Calculated properties

Q: What does ωB97X-D3(BJ) give for gaseous B(OEt)2 (name: diethoxoboron)?
A: The minimum center–ligand bond length r(B–O) is 1.344 Å, the max. central atom-ligand distance d(B-O) is 1.354 Å and the oxygen–boron–oxygen angle is 124 degrees.